Computed values

Ag3Pd/Ag(111), 40 °C by RPBE energies in a Boltzmann average over cells with 0 to 3 CO -> CO coverage 0.25 ML